Computed values

| Formula | Symmetry | System | Theory | Minimum N–Al interatomic distance in charge state -1 [Å] | Nitrogen displacement from the lattice site in the -1 charge state [Å] |
|---|---|---|---|---|---|
| AlInP2 | P-4m2 | N substituting for P (N(P)) | DD-RSH-CAM | 1.93 | 0.15 |